Calculated properties

At the r²SCAN level, a freestanding 1.1 nm (100) film of Mo (space group Im3̄m) (7 layers of atoms, upper face decorated with ordered fluorine adatoms (10.1 nm⁻²), J ∥ [001], T = 300 K, decomposed by projected weight in spheres around the atoms) (remark: its moments are unsure; a lower magnetic state may have been missed) shows a ballistic conductance projected onto the F adsorbate, normalized to the total of 1.1 %, a relative contribution of atomic layer 1 from the top to the ballistic conductance of 23.8 %, a relative contribution of atomic layer 2 from the top to the ballistic conductance of 5.5 %, a relative contribution of atomic layer 3 from the top to the ballistic conductance of 10.5 %, a relative contribution of atomic layer 4 from the top to the ballistic conductance of 6.6 % and a relative contribution of atomic layer 5 from the top to the ballistic conductance of 13.7 %.